DFT results

HSE gives the Ti_{Hf} defect in monoclinic HfZrO4 in Pc (ordered alloy, lowest-energy configuration for each charge state) (remark: not checked against measurements) an E(0/-) - E_VBM of 3.71 eV, a ∂(ε(0/-1) − E_VBM)/∂P of 17 meV/GPa and a pressure coefficient of the (0/-1) transition level relative to the conduction band, as depth below the CBM of -6 meV/GPa.
HSE gives the P_{O} defect in alpha-Al2O3 in R-3c (total magnetic moment 0 μB for q = +5 and 1 μB for q = +4) (remark: it has rearranged away from the named sites; an unsure charge correction) an E(5+/4+) - E_VBM of 2.19 eV and an E_CBM - E(5+/4+) of 5.92 eV.
r²SCAN gives the Re_{Zr} defect in monoclinic ZrO2 in P21/c (spin magnetic moments of 0 and 1 μB in charge states -3 and -4, respectively, metastable in charge state -3) (remark: one charge is never the lowest (negative U); a lower electronic state was found; this method missed its lab check) an E(3-/4-) - E_VBM of 3.31 eV and an E_CBM - E(3-/4-) of 0.84 eV.
DD-RSH-CAM gives Cu on Ge's site in GeSi3 in P-4m2 (an ordered alloy) (remark: less sure for a partly filled d or f shell; a charge may not be stable; this method missed its lab check) an E(-/2-) - E_VBM of 0.84 eV and an E_CBM - E(-/2-) of 0.05 eV.
r2SCAN with HSE06 band edges gives the Y_{La} defect in A-La2O3 (remark: r2SCAN misplaces the host's 4f levels; the carriers may be the host's own; a charge may not be stable; less sure for a partly filled d or f shell; the host's gap may be too narrow; the carriers probably lie mostly on the host's atoms) an E(2+/0) - E_VBM of 0.82 eV and an E_CBM - E(2+/0) of 4.47 eV.
PBEsol on r2SCAN geometries gives interstitial Cu in amorphous Al2SiO5 (average of the lowest-energy sites of the cells) (remark: not checked against measurements; a learned potential made the glass) an E(2+/+) - E_VBM of 0.28 eV and an E(+/-) - E_VBM of 3.02 eV.
HSE predicts that Y substituting for Mo adjacent to V_S in free-standing monolayer 2H-MoS2 (remark: a charge is only barely stable; such values missed their lab check) has an E(+/0) - E_VBM of 0.10 eV, an E_CBM - E(+/0) of 2.12 eV and a (+1/0) charge transition level relative to the vacuum level of -6.28 eV.
HSE gives interstitial O in amorphous In-Zn oxide (In:Zn = 1:2) (at a site where it rests at charge 0 as a peroxide ion, with O bonded to Zn at 1.99 Å, In at 2.13 Å, Zn at 2.45 Å, and O bonded to Zn at 2.08 Å, In at 2.30 Å, In at 2.31 Å) (remark: a learned potential made the glass; not checked against measurements, and a related check on crystals missed; one site in one model; includes a lasting rearrangement of the glass) an E(0/2-) - E_VBM of 1.24 eV.
HSE gives interstitial oxygen in amorphous indium gallium zinc oxide (In:Ga:Zn = 1:3:2) (site forming a peroxide in charge state 0, one O bonded to Ga (1.87 Å) and two Zn (2.06 and 2.44 Å), the other to two Zn (1.94 and 1.99 Å)) (remark: a learned potential made the glass; not checked against measurements, and a related check on crystals missed; one site in one model) an E(0/2-) - E_VBM of 1.76 eV.
HSE predicts that interstitial O in amorphous InGaZnO4 of low density (5.53 g/cm³) (at a site where it rests at charge 0 as a peroxide ion, with O bonded to Ga at 1.99 Å, Zn at 2.10 Å, Zn at 2.43 Å, and O bonded to Zn at 1.98 Å, Zn at 2.01 Å) (remark: a learned potential made the glass; not checked against measurements, and a related check on crystals missed; one site in one model) has an E(0/2-) - E_VBM of 1.42 eV.
HSE gives Te on Se's site in free-standing monolayer InSe (remark: the defect holds the carrier little better than the perfect sheet does; such values missed their lab check) an E(+/0) - E_VBM of -0.24 eV, an E_CBM - E(+/0) of 2.51 eV and a (+1/0) charge transition level relative to the vacuum level of -6.68 eV.
HSE06 on r2SCAN geometries predicts that interstitial Be in amorphous Al2O3 (average of the lowest-energy sites of the cells) (remark: not checked against measurements; a learned potential made the glass; a charge between them is left out, as it didn't stay on the guest) has an E(2+/0) - E_VBM of 4.43 eV.